Relaxed structures from a DFT study of these cases:
- a Si dangling bond (backed by two C and one N) with P in place of the Si near the interface of nitrided SiO2 on 4H-SiC(11-20)
- a Si dangling bond (backed by two C and one N) near the interface of nitrided SiO2 on 4H-SiC(11-20)

They can include metastable forms and reference structures, such as a clean host or a free molecule. Learned potentials proposed many of the starting structures, and made any amorphous part.

A periodic cell (C68H3N12O60PSi106), relaxed in r2SCAN:
250
Lattice="10.6618 0 0 0 10.0772 0 0.2082 1.0451 27.3764" pbc="T T T"
P 0.862 2.857 0.518
Si 2.622 0.177 0.599
C 2.688 2.16 0.596
Si 8.016 0.403 0.72
Si 9.955 5.371 0.669
Si 6.199 7.82 0.708
C 6.303 9.692 0.699
Si 6.256 2.854 0.782
Si 4.587 5.293 0.779
Si 0.941 7.836 0.769
N 1.002 9.6 0.847
N 7.845 2.153 0.902
N 0.885 4.607 0.863
N 6.21 4.607 0.893
N 4.625 7.043 0.907
N 10.02 7.122 0.896
C 0.067 2.145 2.116
C 8.938 4.666 2.115
C 7.209 7.173 2.147
C 3.617 9.666 2.124
Si 0.079 0.242 2.162
Si 5.376 0.268 2.198
C 5.344 2.149 2.248
Si 3.576 2.752 2.213
Si 8.914 2.779 2.16
C 3.591 4.646 2.225
Si 1.828 5.259 2.21
Si 7.167 5.285 2.191
C 1.878 7.147 2.217
Si 3.647 7.756 2.207
Si 8.986 7.796 2.174
C 8.967 9.703 2.151
Si 2.722 0.223 3.711
Si 8.074 0.249 3.729
C 2.698 2.121 3.735
C 8.075 2.152 3.742
Si 0.927 2.755 3.719
Si 9.826 5.283 3.721
C 9.834 7.185 3.745
Si 6.303 7.802 3.73
C 0.941 9.691 3.735
C 6.289 9.694 3.725
Si 6.277 2.769 3.76
C 0.938 4.645 3.75
C 6.291 4.664 3.756
Si 4.501 5.279 3.763
C 4.521 7.18 3.765
Si 0.961 7.795 3.75
Si 0.064 0.242 5.28
Si 5.399 0.242 5.27
C 0.055 2.135 5.273
C 5.388 2.138 5.287
Si 3.606 2.754 5.278
Si 8.945 2.763 5.285
C 3.61 4.645 5.291
C 8.944 4.653 5.269
Si 1.831 5.276 5.285
Si 7.169 5.286 5.287
C 1.845 7.174 5.285
C 7.179 7.18 5.273
Si 3.624 7.8 5.289
Si 8.954 7.802 5.282
C 3.618 9.689 5.263
C 8.949 9.691 5.274
C 2.722 2.136 6.821
C 8.053 2.14 6.825
Si 0.945 2.759 6.815
Si 6.276 2.764 6.823
C 0.946 4.648 6.823
C 6.279 4.653 6.825
Si 4.502 5.28 6.826
Si 9.835 5.283 6.814
C 4.508 7.177 6.827
C 9.84 7.177 6.818
Si 0.955 7.8 6.82
Si 6.285 7.802 6.812
C 0.952 9.689 6.824
C 6.282 9.69 6.811
Si 2.727 10.32 6.813
Si 8.06 10.322 6.816
C 7.176 7.178 8.345
Si 5.393 10.323 8.348
C 5.386 2.14 8.354
C 10.719 2.136 8.357
Si 3.61 2.762 8.365
Si 8.942 2.76 8.365
C 8.944 4.649 8.355
C 3.612 4.651 8.362
Si 1.835 5.28 8.359
Si 7.169 5.285 8.358
C 1.844 7.176 8.352
Si 3.62 7.802 8.364
Si 8.952 7.8 8.353
C 3.615 9.691 8.358
C 8.949 9.689 8.356
Si 0.064 10.319 8.369
C 2.717 2.138 9.912
C 8.049 2.138 9.908
Si 0.938 2.756 9.902
Si 6.272 2.766 9.89
C 0.944 4.645 9.895
C 6.279 4.654 9.896
Si 4.504 5.284 9.896
Si 9.829 5.277 9.897
C 4.515 7.181 9.902
C 9.845 7.173 9.886
Si 0.961 7.797 9.89
Si 6.292 7.804 9.883
C 0.953 9.687 9.92
C 6.284 9.691 9.878
Si 2.729 10.319 9.907
Si 8.062 10.321 9.897
C 10.71 2.131 11.44
C 5.388 2.15 11.422
C 8.93 4.643 11.443
C 3.624 4.66 11.434
Si 1.838 5.27 11.427
Si 7.157 5.288 11.435
C 1.855 7.177 11.413
C 7.184 7.185 11.413
Si 3.636 7.802 11.447
Si 8.971 7.802 11.423
C 8.946 9.694 11.439
Si 5.405 10.326 11.411
Si 8.926 2.749 11.46
Si 3.598 2.767 11.455
C 3.617 9.699 11.454
Si 10.724 10.311 11.474
C 2.672 2.147 13.038
C 8.025 2.128 13.039
Si 0.896 2.724 13.009
Si 6.256 2.773 12.979
C 0.936 4.628 12.975
C 6.271 4.663 13.014
Si 4.487 5.292 12.996
Si 9.849 5.285 12.956
C 4.559 7.175 13.014
C 9.894 7.173 12.955
Si 1.001 7.791 12.971
Si 6.325 7.8 12.973
C 6.299 9.695 12.95
Si 2.712 10.339 13.004
Si 8.076 10.301 13.008
C 0.957 9.679 13.077
N 2.019 7.108 14.237
N 10.58 2.007 14.324
N 5.23 2.145 14.257
N 3.497 4.628 14.311
N 7.329 7.141 14.273
N 9.016 9.582 14.347
Si 1.887 5.373 14.409
Si 8.942 7.82 14.435
Si 5.353 10.458 14.37
Si 8.996 2.768 14.536
Si 3.648 2.876 14.469
C 9.002 4.671 14.543
Si 7.245 5.382 14.463
Si 3.595 7.824 14.479
C 3.656 9.689 14.481
Si 10.604 10.332 14.564
H 3.146 10.045 15.387
O 6.354 10.114 15.581
O 0.922 5.156 15.728
O 9.649 7.113 15.746
H 8.416 2.273 15.803
O 6.462 4.931 15.804
Si 9.982 5.501 15.914
O 4.186 7.32 15.906
O 3.146 2.523 15.996
O 0.445 9.899 16.082
O 4.155 4.682 17.127
Si 5.739 5.048 17.226
Si 6.399 10.014 17.163
Si 3.335 3.321 17.414
O 9.536 5.052 17.404
Si 4.641 7.594 17.43
O 5.14 9.118 17.625
O 7.779 9.334 17.587
Si 0.534 9.972 17.716
O 6.415 1.411 17.773
O 5.843 6.563 17.766
O 0.393 1.443 18.127
O 1.9 3.577 18.083
O 6.409 3.997 18.247
O 1.959 9.434 18.263
O 4.221 2.501 18.506
O 3.428 7.333 18.465
O 10.083 9.143 18.571
Si 5.83 2.563 18.712
Si 0.944 2.662 19.016
Si 9.869 5.021 18.985
Si 8.528 9.279 19.011
O 0.429 6.045 19.307
Si 2.745 8.507 19.34
O 10.318 3.537 19.443
O 7.885 8.021 19.793
O 8.612 5.489 19.903
O 8.267 10.587 19.943
O 3.941 9.317 20.062
O 6.305 2.328 20.222
O 1.811 2.16 20.28
O 1.784 7.907 20.498
Si 0.657 6.785 20.735
Si 8.428 6.862 20.767
Si 7.206 1.203 20.961
O 9.897 7.401 21.225
Si 4.559 9.783 21.475
O 6.145 10.145 21.453
O 3.747 1.047 21.84
Si 2.348 1.835 21.755
O 1.032 5.704 21.888
O 7.46 6.624 22.029
O 8.052 1.96 22.12
O 1.178 0.963 22.471
O 4.301 8.59 22.535
O 2.636 3.165 22.638
O 9.672 4.117 22.632
O 6.995 4.218 22.939
Si 8.32 3.277 23.034
Si 10.832 5.155 23.152
Si 6.836 5.796 23.291
O 5.301 6.311 23.555
Si 4.943 7.889 23.838
O 10.169 6.375 23.951
O 6.399 8.535 24.048
Si 1.016 10.838 24.068
Si 2.291 3.393 24.204
O 1.181 4.545 24.244
O 10.126 10.713 24.426
O 1.906 9.585 24.526
O 8.583 2.791 24.564
O 7.688 5.985 24.666
O 1.632 2.054 24.825
O 7.558 10.528 25.015
O 3.573 3.756 25.101
Si 9.098 6.661 25.106
O 4.018 8.236 25.134
O 8.888 8.262 25.05
Si 8.895 1.337 25.189
Si 7.433 8.939 25.194
Si 2.855 9.18 25.769
Si 4.013 4.011 26.629
O 9.549 6.119 26.565
O 6.903 8.401 26.618
O 3.39 10.505 26.613
O 9.173 1.317 26.776
O 5.559 3.473 26.846
O 4.1 5.638 26.848
O 1.902 8.365 26.796
H 5.971 11.083 27.185

A periodic cell (C68H3N12O60PSi106, charge +2), relaxed in HSE06:
250
Lattice="10.6618 0 0 0 10.0772 0 0.2082 1.0451 27.3764" pbc="T T T"
Si 2.605 0.106 0.609
C 2.619 2.157 0.562
Si 8.008 0.405 0.71
Si 9.889 5.359 0.675
Si 6.203 7.822 0.714
C 6.297 9.697 0.702
Si 6.236 2.864 0.787
Si 4.594 5.313 0.79
Si 0.941 7.802 0.757
N 0.988 9.564 0.85
N 7.82 2.16 0.912
P 1.089 2.911 0.946
N 0.886 4.519 0.878
N 6.198 4.609 0.905
N 4.628 7.049 0.93
N 10.028 7.082 0.912
C 0.036 2.111 2.049
C 8.928 4.662 2.127
C 3.607 9.673 2.13
C 8.959 9.702 2.146
Si 0.073 0.177 2.165
Si 5.376 0.257 2.203
C 5.333 2.144 2.248
Si 8.85 2.794 2.172
C 3.596 4.656 2.242
Si 7.149 5.294 2.208
C 1.878 7.151 2.221
C 7.208 7.174 2.156
Si 3.657 7.758 2.223
Si 8.982 7.786 2.187
Si 3.617 2.792 2.302
Si 1.865 5.301 2.274
Si 2.721 0.215 3.728
Si 8.066 0.241 3.739
C 2.69 2.123 3.744
C 8.07 2.149 3.742
C 0.93 4.652 3.747
Si 9.808 5.294 3.742
C 9.832 7.187 3.749
Si 6.305 7.806 3.744
C 0.936 9.698 3.735
C 6.283 9.698 3.725
Si 0.96 2.789 3.817
Si 6.27 2.774 3.78
C 6.289 4.665 3.763
Si 4.513 5.297 3.797
C 4.52 7.189 3.774
Si 0.953 7.795 3.767
Si 0.053 0.232 5.294
Si 5.396 0.242 5.283
C 5.384 2.139 5.288
C 10.697 2.131 5.266
Si 3.614 2.763 5.317
Si 8.925 2.77 5.301
C 3.605 4.649 5.294
C 8.939 4.655 5.271
Si 1.835 5.293 5.316
Si 7.165 5.293 5.307
C 1.843 7.181 5.284
C 7.176 7.183 5.275
Si 3.624 7.806 5.308
Si 8.947 7.804 5.298
C 3.613 9.694 5.263
C 8.942 9.693 5.271
C 2.713 2.138 6.821
C 8.046 2.141 6.821
Si 0.945 2.767 6.838
Si 6.271 2.768 6.838
C 0.94 4.651 6.818
C 6.274 4.656 6.823
Si 4.5 5.287 6.846
Si 9.828 5.288 6.83
C 4.505 7.18 6.827
C 9.837 7.179 6.815
Si 0.948 7.803 6.833
Si 6.281 7.805 6.824
C 0.946 9.692 6.819
C 6.276 9.693 6.808
Si 2.721 10.32 6.827
Si 8.052 10.323 6.827
C 5.378 2.141 8.348
C 10.709 2.136 8.347
C 8.938 4.651 8.35
C 1.841 7.178 8.345
C 7.172 7.18 8.339
C 8.944 9.691 8.349
Si 3.605 2.765 8.38
Si 8.934 2.764 8.374
C 3.605 4.653 8.358
Si 1.832 5.285 8.371
Si 7.165 5.289 8.369
Si 3.615 7.805 8.374
Si 8.946 7.802 8.362
C 3.609 9.694 8.352
Si 5.386 10.325 8.356
Si 10.717 10.32 8.378
C 2.709 2.139 9.905
C 8.041 2.139 9.897
Si 0.933 2.759 9.905
Si 6.266 2.768 9.893
C 0.937 4.646 9.885
C 6.272 4.656 9.888
Si 4.5 5.287 9.902
Si 9.823 5.28 9.902
C 4.512 7.182 9.895
C 9.841 7.174 9.876
Si 0.955 7.799 9.892
Si 6.287 7.806 9.886
C 0.947 9.689 9.911
C 6.279 9.693 9.87
Si 2.722 10.32 9.912
Si 8.055 10.323 9.9
C 10.701 2.131 11.424
C 5.379 2.151 11.408
C 8.922 4.644 11.432
C 3.618 4.66 11.422
Si 1.834 5.272 11.426
Si 7.151 5.29 11.435
C 1.853 7.177 11.398
C 7.18 7.186 11.4
Si 3.632 7.802 11.448
Si 8.965 7.803 11.42
C 3.613 9.699 11.442
C 8.941 9.695 11.427
Si 5.399 10.328 11.411
Si 8.918 2.75 11.459
Si 3.592 2.768 11.457
Si 10.717 10.312 11.474
Si 9.844 5.288 12.948
C 9.892 7.174 12.936
C 6.296 9.696 12.939
C 2.664 2.148 13.023
C 8.018 2.13 13.023
Si 0.889 2.723 12.999
Si 6.25 2.774 12.97
C 0.929 4.627 12.957
C 6.265 4.664 13
Si 4.481 5.294 12.989
C 4.556 7.176 13
Si 0.997 7.792 12.959
Si 6.321 7.801 12.964
Si 2.706 10.341 12.996
Si 8.072 10.303 13.002
C 0.951 9.681 13.061
N 5.219 2.143 14.231
N 2.018 7.107 14.208
N 7.33 7.139 14.246
N 10.57 2.005 14.297
N 3.487 4.628 14.288
N 9.014 9.58 14.324
Si 1.882 5.376 14.393
Si 8.938 7.819 14.417
Si 5.346 10.46 14.362
Si 8.993 2.771 14.521
Si 3.643 2.878 14.459
C 8.999 4.673 14.527
Si 7.244 5.385 14.452
Si 3.588 7.826 14.468
C 3.649 9.691 14.463
Si 10.598 10.333 14.555
H 3.141 10.047 15.369
O 6.342 10.121 15.573
O 0.916 5.162 15.701
O 9.646 7.114 15.719
H 8.414 2.272 15.785
O 6.458 4.941 15.786
Si 9.981 5.508 15.899
O 4.167 7.324 15.892
O 3.148 2.528 15.981
O 0.439 9.905 16.066
O 4.155 4.681 17.102
Si 5.734 5.053 17.209
Si 6.377 10.014 17.157
Si 3.337 3.324 17.401
O 9.543 5.071 17.389
Si 4.625 7.594 17.416
O 5.112 9.121 17.603
O 7.744 9.321 17.594
O 5.831 6.568 17.744
Si 0.526 9.968 17.703
O 6.404 1.409 17.765
O 0.404 1.437 18.113
O 1.903 3.572 18.072
O 6.408 4.001 18.222
O 1.936 9.41 18.261
O 4.222 2.511 18.494
O 3.421 7.326 18.454
O 10.061 9.154 18.547
Si 5.829 2.572 18.694
Si 0.938 2.662 18.994
Si 9.866 5.018 18.968
Si 8.515 9.283 19.002
O 0.432 6.023 19.316
Si 2.732 8.49 19.331
O 10.307 3.53 19.413
O 7.899 8.027 19.808
O 8.612 5.488 19.889
O 8.255 10.588 19.937
O 3.923 9.301 20.061
O 6.305 2.342 20.205
O 1.785 2.17 20.28
O 1.786 7.886 20.5
Si 0.663 6.764 20.735
Si 8.437 6.853 20.756
Si 7.193 1.211 20.939
O 9.904 7.364 21.244
O 6.127 10.164 21.443
Si 4.55 9.786 21.455
Si 2.336 1.831 21.734
O 3.721 1.033 21.838
O 1.043 5.69 21.902
O 7.471 6.61 22.028
O 8.036 1.959 22.114
O 1.165 0.98 22.484
O 4.313 8.604 22.541
O 2.636 3.155 22.635
O 9.653 4.125 22.652
Si 8.303 3.271 23.02
O 6.98 4.211 22.96
Si 10.827 5.15 23.145
Si 6.841 5.793 23.277
O 5.313 6.316 23.568
Si 4.956 7.895 23.822
O 10.198 6.371 23.978
O 6.412 8.531 24.069
Si 1.011 10.84 24.066
Si 2.272 3.379 24.179
O 1.152 4.515 24.259
O 1.889 9.582 24.542
O 10.131 10.703 24.461
O 8.567 2.774 24.555
O 7.696 5.98 24.665
O 1.635 2.048 24.844
O 3.539 3.767 25.11
Si 9.103 6.642 25.096
O 4.027 8.237 25.133
O 8.898 8.239 25.116
O 7.566 10.507 25.084
Si 8.891 1.336 25.186
Si 7.44 8.916 25.213
Si 2.853 9.159 25.747
Si 4.01 4.065 26.593
O 9.573 6.068 26.568
O 6.898 8.384 26.641
O 3.374 10.487 26.628
O 9.181 1.376 26.783
O 1.916 8.34 26.801
O 5.511 3.484 26.872
O 4.068 5.663 26.878
H 5.968 11.074 27.182

A periodic cell (C68H3N12O60PSi106, charge +1, net moment 1 μB), relaxed in HSE06:
250
Lattice="10.6618 0 0 0 10.0772 0 0.2082 1.0451 27.3764" pbc="T T T"
Si 2.612 0.143 0.616
C 2.66 2.165 0.604
Si 8.009 0.405 0.725
P 0.975 2.886 0.748
Si 9.922 5.364 0.682
Si 6.2 7.818 0.722
C 6.299 9.693 0.711
Si 6.241 2.856 0.799
Si 4.59 5.299 0.798
Si 0.942 7.821 0.773
N 7.829 2.155 0.919
N 0.882 4.561 0.886
N 6.202 4.605 0.91
N 4.628 7.042 0.93
N 10.027 7.099 0.914
N 0.994 9.585 0.86
C 0.054 2.133 2.11
C 8.931 4.662 2.127
C 3.611 9.667 2.134
Si 0.074 0.209 2.175
Si 5.375 0.26 2.209
Si 8.879 2.783 2.177
C 3.59 4.647 2.241
Si 1.844 5.275 2.25
Si 7.156 5.287 2.208
C 1.878 7.145 2.225
C 7.21 7.171 2.159
Si 3.652 7.754 2.223
Si 8.984 7.788 2.189
C 8.962 9.7 2.155
C 5.334 2.144 2.258
Si 3.589 2.764 2.257
Si 2.719 0.217 3.725
Si 8.068 0.242 3.74
C 2.689 2.119 3.743
C 8.07 2.147 3.748
Si 9.816 5.286 3.737
Si 6.303 7.8 3.742
C 0.937 9.691 3.741
C 6.285 9.692 3.731
Si 0.934 2.764 3.764
Si 6.27 2.768 3.775
C 0.932 4.645 3.754
C 6.288 4.661 3.765
Si 4.504 5.284 3.785
C 4.521 7.181 3.775
C 9.832 7.183 3.753
Si 0.956 7.792 3.764
Si 0.056 0.235 5.292
Si 5.395 0.239 5.28
C 0.043 2.131 5.273
C 5.383 2.135 5.291
Si 3.605 2.754 5.297
Si 8.934 2.763 5.298
C 3.605 4.644 5.295
C 8.939 4.651 5.273
Si 1.831 5.28 5.302
Si 7.166 5.286 5.301
C 1.843 7.174 5.287
C 7.177 7.178 5.277
Si 3.623 7.8 5.302
Si 8.949 7.8 5.294
C 3.614 9.688 5.266
C 8.944 9.689 5.276
C 2.715 2.134 6.822
C 8.046 2.137 6.824
Si 0.941 2.759 6.826
Si 6.27 2.763 6.831
C 0.941 4.646 6.821
C 6.275 4.651 6.825
Si 4.499 5.28 6.837
Si 9.83 5.282 6.823
C 4.506 7.175 6.829
C 9.838 7.175 6.818
Si 0.95 7.798 6.827
Si 6.281 7.801 6.819
C 0.947 9.687 6.823
C 6.277 9.688 6.81
Si 2.721 10.317 6.821
Si 8.053 10.32 6.823
C 1.841 7.173 8.347
C 7.173 7.176 8.341
C 5.379 2.138 8.35
C 10.711 2.133 8.351
Si 3.604 2.76 8.371
Si 8.936 2.759 8.369
C 3.606 4.649 8.358
C 8.939 4.647 8.351
Si 1.832 5.279 8.363
Si 7.166 5.284 8.363
Si 3.616 7.8 8.368
Si 8.947 7.798 8.356
C 3.61 9.689 8.354
C 8.944 9.687 8.352
Si 5.387 10.321 8.351
Si 10.719 10.317 8.373
C 2.71 2.135 9.906
C 8.042 2.136 9.899
Si 0.932 2.754 9.9
Si 6.266 2.764 9.888
C 0.938 4.643 9.887
C 6.273 4.652 9.889
Si 4.5 5.282 9.895
Si 9.825 5.275 9.896
C 4.513 7.178 9.896
C 9.842 7.17 9.878
Si 0.957 7.795 9.887
Si 6.288 7.802 9.881
C 0.948 9.685 9.914
C 6.279 9.689 9.872
Si 2.723 10.317 9.906
Si 8.056 10.319 9.896
C 5.38 2.148 11.41
C 10.702 2.128 11.426
C 8.923 4.64 11.432
C 3.619 4.657 11.422
Si 1.834 5.268 11.421
Si 7.152 5.287 11.43
C 1.853 7.174 11.399
C 7.181 7.183 11.4
Si 3.633 7.799 11.443
Si 8.967 7.8 11.415
C 3.613 9.696 11.443
C 8.942 9.692 11.428
Si 5.399 10.324 11.407
Si 8.919 2.746 11.454
Si 3.592 2.765 11.452
Si 10.718 10.309 11.47
Si 9.845 5.284 12.944
C 9.893 7.17 12.936
C 6.296 9.693 12.939
C 2.665 2.145 13.024
C 8.018 2.127 13.023
Si 0.889 2.72 12.996
Si 6.25 2.771 12.966
C 0.93 4.624 12.957
C 6.266 4.661 13
Si 4.481 5.29 12.985
C 4.557 7.173 13.001
Si 0.999 7.789 12.956
Si 6.323 7.798 12.96
Si 2.707 10.338 12.992
Si 8.073 10.299 12.999
C 0.952 9.678 13.064
N 5.22 2.141 14.233
N 2.019 7.104 14.211
N 7.331 7.137 14.248
N 10.571 2.003 14.3
N 3.489 4.625 14.289
N 9.014 9.578 14.326
Si 1.882 5.373 14.389
Si 7.244 5.383 14.448
Si 8.94 7.817 14.413
Si 5.347 10.458 14.358
Si 8.993 2.768 14.518
Si 3.643 2.876 14.455
C 9 4.67 14.527
Si 3.588 7.824 14.464
C 3.65 9.689 14.463
Si 10.598 10.331 14.553
H 3.142 10.044 15.368
O 6.34 10.12 15.574
O 0.917 5.161 15.702
O 9.646 7.113 15.719
H 8.414 2.272 15.784
O 6.46 4.942 15.787
Si 9.982 5.507 15.896
O 4.165 7.326 15.895
O 3.149 2.529 15.981
O 0.436 9.91 16.071
O 4.155 4.683 17.103
Si 5.734 5.055 17.207
Si 6.377 10.016 17.156
Si 3.336 3.326 17.399
O 9.545 5.074 17.39
Si 4.625 7.596 17.417
O 5.115 9.122 17.606
O 7.745 9.329 17.597
O 5.83 6.569 17.745
Si 0.526 9.972 17.707
O 6.401 1.412 17.765
O 0.412 1.441 18.124
O 1.904 3.576 18.073
O 6.406 4.003 18.222
O 1.936 9.41 18.263
O 4.221 2.513 18.493
O 3.422 7.329 18.458
O 10.059 9.162 18.552
Si 5.827 2.575 18.694
Si 0.942 2.669 19.003
Si 9.868 5.025 18.969
Si 8.513 9.289 19.007
O 0.433 6.03 19.317
Si 2.734 8.493 19.335
O 10.308 3.536 19.413
O 7.895 8.032 19.807
O 8.613 5.496 19.887
O 8.253 10.595 19.941
O 3.924 9.305 20.063
O 6.303 2.346 20.204
O 1.789 2.187 20.291
O 1.785 7.888 20.502
Si 0.659 6.77 20.739
Si 8.433 6.86 20.759
Si 7.192 1.219 20.946
O 9.901 7.378 21.237
O 6.125 10.17 21.443
Si 4.547 9.79 21.462
Si 2.337 1.843 21.75
O 3.722 1.042 21.832
O 1.033 5.696 21.903
O 7.467 6.616 22.026
O 8.034 1.972 22.114
O 1.167 0.986 22.487
O 4.31 8.608 22.542
O 2.643 3.162 22.648
O 9.657 4.126 22.657
Si 8.304 3.279 23.032
O 6.983 4.223 22.958
Si 10.827 5.156 23.157
Si 6.839 5.804 23.286
O 5.308 6.326 23.562
Si 4.948 7.903 23.834
O 10.187 6.377 23.977
O 6.405 8.538 24.069
Si 1.009 10.85 24.075
Si 2.283 3.391 24.199
O 1.166 4.533 24.258
O 1.892 9.596 24.544
O 10.125 10.717 24.453
O 8.563 2.78 24.561
O 7.694 5.991 24.666
O 1.626 2.062 24.843
O 3.551 3.764 25.121
Si 9.101 6.654 25.11
O 4.016 8.249 25.134
O 8.891 8.252 25.098
O 7.56 10.516 25.065
Si 8.887 1.339 25.196
Si 7.434 8.927 25.216
Si 2.85 9.179 25.765
Si 4.01 4.037 26.625
O 9.564 6.092 26.574
O 6.897 8.393 26.64
O 3.376 10.502 26.63
O 9.173 1.36 26.787
O 1.907 8.361 26.805
O 5.53 3.476 26.874
O 4.084 5.649 26.875
H 5.969 11.076 27.193
